1L ZrSe<sub>3</sub> in contact with Al(111) was studied in r2SCAN+rVV10 with HSE06 band edges (remark: the sheet didn't stay whole; this method failed a lab check: a barrier's change between two contacts, against spectra), where its n-SBH equals 0.220 eV and its p-SBH equals 1.00 eV. Fm-3m VH2(111) on P63/mmc MoSe2(0001) was studied in r2SCAN+rVV10 with HSE06 band edges (remark: this method failed a lab check: a barrier's change between two metals on one substrate), where its n-SBH equals 0.716 eV and its p-SBH equals 0.686 eV. RhSi(110)/Sc<sub>2</sub>Te<sub>3</sub>(001) was studied in r2SCAN+rVV10 with HSE06 band edges (remark: this method failed a lab check: a barrier's change between two metals on one substrate), where its n-SBH equals 0.202 eV and its p-SBH equals 0.126 eV. Tc(10-10)/Ba<sub>4</sub>Sb<sub>2</sub>O(001) was studied in r2SCAN+rVV10 with HSE06 band edges (remark: this method failed a lab check: a barrier's change between two metals on one substrate), where its n-SBH equals -0.0465 eV and its p-SBH equals 1.00 eV. Within r2SCAN+rVV10 with HSE06 band edges, Im-3m Ta(110) on F-43m CuI(110) (remark: this method failed a lab check: a barrier's change between two metals on one substrate) is found to have an n-SBH of 1.09 eV and a p-SBH of 1.46 eV. Within r2SCAN+rVV10 with HSE06 band edges, bcc W(111)/Ca<sub>3</sub>Ti<sub>2</sub>O<sub>7</sub>(100) (remark: this method failed a lab check: a barrier's change between two metals on one substrate) is found to have an n-SBH of 0.241 eV and a p-SBH of 3.79 eV. Within r2SCAN+rVV10 with HSE06 band edges, Cu(111) deposited on LaAlO<sub>3</sub>(11−20) is found to have an n-SBH of 1.71 eV. Within r2SCAN with HSE06 band edges, CdSe(0001) with a Pd<sub>2</sub>Si overlayer (remark: this method failed a lab check: a barrier's change between two contacts on one III–V crystal; this method failed a lab check: a barrier's change between two nitrides or other such compounds on Si or Ge) is found to have an n-SBH of 0.129 eV and a p-SBH of 1.29 eV.